First-principles data

CdCl2-type cobaltous chloride / vdW-DF-cx / largest spin moment on one atom 2.453 μB [experiment: ordered moment 3.1 μB (rhombohedral, for Co, neutron diffraction)]